formula  symmetry  theory  remark  energy relative to the composition-weighted average of Cs2AgBiBr6 and Rb2AgBiBr6 in their P4/mmm forms [meV per atom]
CsRbAgBiBr6  P4mm  DFT-LDA  doubtful: the cell and its end members may not have kept one structure  -2.072